DFT results

With DFT (PBEsol), we obtain for the (11-20) surface of ordered CdS0.5Se0.5 (space group R3m, rhombohedral) (8.6 Å thick) a computed E_g (direct) of 1.465 eV.
Calculations on a two-dimensional structure of ordered InTe0.5S0.5 with DFT-LDA yield an electron affinity (EA) of 3.72 eV.